First-principles data

PBEsol gives LiY<sub>2</sub>Ga<sub>3</sub> (space group P3m1, No. 156) a phonon-limited resistivity along the most conductive direction at 300 K of 32.04 μΩ cm, a resistivity anisotropy ρ<sub>max</sub>/ρ<sub>min</sub> of 4.01, a Ziman resistivity ρ<sub>e</sub>-ph at T = 77 K of 7.10 μΩ cm, a relative temperature coefficient of the electron-phonon resistivity, d(ln ρ)/dT, at 300 K of 0.36 % per K, a Drude scattering time τ at 300 K of 19.6 fs and a DFT-PBEsol intraband plasma frequency of 2.42 eV.
r²SCAN+rVV10 gives PtZrSe<sub>4</sub> (space group P-3m1, No. 164) a volume of 24 Å³ per atom.
PBEsol predicts that SrPbGeS<sub>4</sub> (space group Ama2, No. 40) has a volume of 25 Å³ per atom.
r2SCAN predicts that K2NaCu3As2 (space group R-3m) has a calculated smallest valence-to-conduction band separation at the same k-point of 1.35 eV.